With r²SCAN, we obtain for SrYNi2P2 (P-3m1) an absorption of a small sphere in water (400 to 700 nm) of 27 μm²/μm³ and an absorption of a small sphere in water (700 to 1350 nm) of 8.1 μm²/μm³.